DFT results

1. Ni2TlS2, (101) film, about 7 Å thick, with Se for the outermost S: DFT-PBE electronic density of states near the Fermi level (within about 0.2 eV) 0.980 states/eV per atom
2. Pt3In2 (P63/mmc), (0001) slab, 20.6 Å slab: PW91 (remark: doubtful) electronic density of states near the Fermi level (within about 0.2 eV) 0.317 states/eV per atom
3. hcp elemental ruthenium (P63/mmc), (0001) slab, 4.3 Å slab: DFT-PBE electronic density of states near the Fermi level (within about 0.2 eV) 1.388 states/eV per atom
4. FeNiB2 (Pmn21), (010) slab, 15.3 Å slab: DFT (LDA) (remark: doubtful) electronic density of states near the Fermi level (within about 0.2 eV) 0.546 states/eV per atom